Computed values

* H-capped (001) face of silicon with 2×1 periodicity, band of the rock of SiH2 bonded to two Si (mixed with the rock of GeH2 bonded to two Si; one mode per cell) at the reacting site before the step H* + H* → H2(g) (with one atom from each of two neighbouring top atoms that aren't dimerised (SiH-H and GeH-H); each site atom also has an outer H), cell area 2.4 nm²: PBEsol (remark: not checked against measurements; less sure, as it couples to atoms that were held) IIR per cell (E ⊥ surface) 0.1 km/mol
* (101)-oriented alpha-cristobalite SiO2 with 4.9 Q3 Si-OH surface sites per nm², band of the antisymmetric deformation of CH3 bonded to Si (6 modes per cell) at the reacting site before the step O-SiMe3* + BCl3 → O-BCl2* + SiMe3Cl (earlier: SiMe3(NMe2) binds at O-H and loses NMe2 as HNMe2), cell area 1.6 nm²: r2SCAN+rVV10 (remark: not checked against measurements) IIR per cell (E ⊥ surface) 9.9 km/mol
* clean monoclinic HfO2(-111) surface, band of the Hf-F stretch of F bonded to Hf and Mo (mixed with the Hf-F stretch of F bonded to two Hf; the 3rd highest in wavenumber of 3 such; one mode per cell) at the reacting site after the step MoF6 → MoF5* + F*, cell area 1.3 nm²: PBEsol (remark: not checked against measurements; other bonds also changed, which the equation doesn't show; the product may have lower forms; less sure, as it couples to atoms that were held; rough, from few k-points) total in-plane IR intensity per cell (both components added) 48 km/mol
* otherwise hydrogen-terminated Ge(110) surface, band of the wag of BH2 bonded to two Ge (one mode per cell) at the reacting site after the step B2H6(g) → BH3* + BH3(g) (at two bonded surface atoms (bare Ge and bare Ge)), cell area 1.4 nm²: r2SCAN+rVV10 (remark: not checked against measurements; the product may have lower forms) IIR per cell (E ⊥ surface) 1.2 km/mol